Computed values

crystal & symmetry & system & functional & remark & result \\
\hline
Fe6Ta7(10-11) surface & #166 & 8.4-Å-thick slab & r2SCAN & doubtful & work function 4.14 eV \\
K3InP2 & Ibam & Ga substituting for In, 25% Ga & rev-vdW-DF2 & - & calculated max. energy gap near EF 0.622 eV; calculated energy of the lowest unoccupied state relative to the highest occupied state 0.622 eV \\
MnFeSi & P-62m & (10-10) surface, 21.8 Å film & HSE06 & - & average DOS within approximately ±0.2 eV of the Fermi level 0.257 states/eV per atom; DOS spin polarization near EF -36.15 %; max. atomic spin moment ms 3.840 Bohr magnetons \\
Hf3SiO8 & Immm & - & PBEsol & - & electron effective mass 0.79 m0 \\
HfSi3Ta4(101) surface & #140 & 9.0-Å-thick slab & r2SCAN & - & mean distance to the closest neighbouring atom 2.591 angstrom; distance between the top and bottom atomic planes of the slab 7.377 angstrom; shortest interatomic distance d_min 2.495 angstrom \\
Pb5HgTe6 & C2/m & - & PET-MAD-S 1.6 (machine-learned potential) & - & atomic volume 34.1 A^3/atom \\
N3Sc2Y(100) surface & #59 & 9.7-Å-thick slab & r²SCAN+SOC & doubtful: it includes the strain energy of another functional's geometry & surface formation energy 2.55 J/m2 \\
AuRu4Sc5(110) surface & #123 & 9.1-Å-thick slab & HSE06 & - & calculated energy band gap 0.00 eV \\
AlBBaF2O3 & #176 & neutral antisite aluminum on the barium sublattice, 48-site supercell & r²SCAN+D4 & - & total spin moment ms of the cell 1 Bohr magnetons; max. atomic spin moment ms 0.159 Bohr magnetons \\
BiCl6CuTl(100) surface & #5 & 10.4-Å-thick slab & HSE06 & - & max. atomic spin moment ms 0.677 Bohr magnetons \\
awaruite (FeNi3) & - & chromium substitutional on nickel, 1 in every 24 substituted & vdW-DF2 & doubtful & average DOS within approximately ±0.4 eV of the Fermi level 1.034 states/eV per atom; DOS spin polarization near EF -52.25 %; total spin moment ms of the cell 32.37 Bohr magnetons; max. atomic spin moment ms 2.731 Bohr magnetons \\
Hg3SSe2 & #9 & - & r2SCAN & - & atomic volume 28.3 A^3/atom \\
CoCu7 & #10 & nickel substitutional on copper (site 4 of 5), 1 in every 28 substituted & r2SCAN & - & substitution energy E_sub -0.01 eV \\
LaCu2InO4 & P-3m1 & (11-20) surface, 7.2 Å film & r2SCAN & - & EA 3.16 eV \\
In3N2As & P3m1 & C substituting for N (site 1 of 2), 1 in 8 & r2SCAN & - & unit-cell edge length a 3.723 angstrom; unit-cell edge length c 9.621 angstrom; average of the 4 shortest interatomic distances from the doping site 2.198 angstrom; volumetric strain based on volume per atom -0.181 % \\
Cd2Se3TeZn2 & #6 & neutral interstitial lithium, 32-atom simulation cell, with respect to the elemental phases & r2SCAN & - & energy of formation 0.13 eV \\
TiRhAs & F-43m & (110) surface, 4.1 Å film & HSE06 & - & calculated energy band gap 0.95 eV \\
Al2BGaLi4Se8 & #5 & - & HSE06 & - & ΔHf -1.03 eV/atom \\
WCoPt2 & Cmcm & - & LDA & doubtful: it includes the strain energy of another functional's geometry & ΔHf -0.17 eV/atom \\
CuPtZr4 & #97 & - & PBEsol & without LO-TO splitting & maximum zone-center phonon frequency (no LO-TO splitting) 242 cm^-1 \\
AlCa2Rh3 & #166 & indium substitutional on aluminum, 1 in every 4 substituted & HSE06 & - & substitution energy E_sub 0.88 eV \\
BiClO2Sr(010) surface & #11 & 6.3-Å-thick slab & r²SCAN+D4 & - & surface formation energy 0.65 J/m2 \\
Ir9PdW2 & #123 & nickel substitutional on palladium, 1 in every 4 substituted & PBEsol & - & average DOS within approximately ±0.4 eV of the Fermi level 0.695 states/eV per atom \\
L12 Al3Dy & - & - & MS-B86bl & - & average DOS within approximately ±0.2 eV of the Fermi level 1.732 states/eV per atom; ⟨vF⟩ 1.707 10⁵ m/s; DOS spin polarization near EF -82.95 %; max. atomic spin moment ms 4.560 Bohr magnetons \\